DFT results

Calculations on a Li-for-Mg substitution in Mg2NiPt9 in P4/mmm, #123 (substituted fraction x = 1/8) with PBEsol (remark: doubtful) yield a total spin moment per cell of 0.128 μ_B.
With MACE-MPA-0 (machine-learned potential), we obtain for Co5FeGa6 in Immm, #71 a formation energy per atom of -0.26 eV per atom.